DFT results

Compound  Symmetry  Functional  Conduction-band effective mass [m0]
Cs$_3$Pr$_2$SmTe$_6$  C2/m, No. 12  r²SCAN+rVV10  0.47